First-principles data

InSnBi(100) in I4mm, no. 107, 9.0 Å film / SOGGA (remark: doubtful) / DOS within ~0.2 eV of E_F 0.523 states/eV per atom